At the GAM level, ZnCd4O5 (No. 160) (remark: doubtful: it includes the strain energy of another functional's geometry) shows an E_f of -0.93 eV/atom.
According to r2SCAN, a (11-20) slab of GaTi6N (No. 148) (3.8 Å slab) has a surface energy γ of 2.23 J m⁻².
At the PBEsol level, Pb_As in Pt6Ba2GeAs (No. 166) (on 1 of 4 sublattice sites) shows a near-Fermi-level density of states (DOS, window half-width ≈ 0.4 eV) of 0.411 states/eV per atom.
At the r2SCAN+D4 level, a (100) slab of CuThPO (No. 129) (7.7 Å slab) shows an electron affinity (EA) of 3.04 eV.
According to r2SCAN, Pd8Fe2Cr (No. 12) (remark: not the ground state) has a net magnetization of 1.12 μB per atom.
At the HSE06 level, a (110) slab of Pd2Pt4V (No. 12) (7.0 Å slab) shows a theoretical electronic band gap of 0.00 eV.
At the rVV10+SOC level, 2Ha-tantalum(IV) selenide shows a near-Fermi-level density of states (DOS, window half-width ≈ 0.4 eV) of 0.655 states/eV per atom.
At the MS0 level, a (100) slab of AlPtCa (No. 129) (8.4 Å slab) shows a near-Fermi-level density of states (DOS, window half-width ≈ 0.2 eV) of 0.443 states/eV per atom.